DFT results

Crystal  Symmetry  Functional  Minimum Ta–Se interatomic distance [angstrom]  Minimum Zr–Se interatomic distance [angstrom]
zirconium tantalum selenide ZrTaSe₄  C2/m  r2SCAN+rVV10  2.60  2.67